Computed values

compound  symmetry  theory  remark  result  lab value
Cs4Ag2VPS8  P1  r²SCAN  -  average volume per atom 31.9 Å³/atom  -
CrZn<sub>2</sub>  P6<sub>3</sub>/mmc  r²SCAN  -  enthalpy of formation -0.11 eV atom⁻¹  -
TiGe<sub>5</sub>  P2<sub>1</sub>/m  r²SCAN  -  average volume per atom 20.3 Å³/atom  -
Pt2WO5  R-3m  r²SCAN  the magnetic order is undecided  net magnetization 0.09 Bohr magnetons per atom  -
LaCrCoSi<sub>2</sub> (001) surface  P4/nmm  GGA-PBEsol  -  surface energy γ 1.59 J/m²  -
ordered Ga<sub>1.5</sub>Al<sub>0.5</sub>O<sub>3</sub>  C2  r²SCAN  -  average volume per atom 10.2 Å³/atom  -
Ti<sub>2</sub>Fe<sub>2</sub>CuSb<sub>2</sub>  R3m  r²SCAN  -  calculated band gap 0.00 eV  -
RbNa<sub>2</sub>P (210) surface  Fm-3m  r²SCAN  -  surface energy γ 0.37 J/m²  -
chromium nitride (CrN)  P-6m2  r²SCAN  -  D<sub>calc</sub> 6.46 g/cm3; energy of cohesion 4.67 eV atom⁻¹; N(E<sub>F</sub>) 0.364 per eV per atom  CrN (NaCl type, Fm-3m): cohesive energy = 5.14 eV per atom; CrN (fcc, Fm-3m): density = 6.14 g/cm³
MgInSi  Cmcm  r²SCAN  -  D<sub>calc</sub> 4.35 g/cm3; energy relative to competing phases 175 meV per atom; energy of cohesion 2.86 eV atom⁻¹; N(E<sub>F</sub>) 0.41 per eV per atom  -
Ta<sub>4</sub>Ge  P1  r²SCAN  -  calculated band gap 0.00 eV  -
FeCoPt<sub>2</sub>  P4/mmm  r²SCAN  -  enthalpy of formation -0.24 eV atom⁻¹  -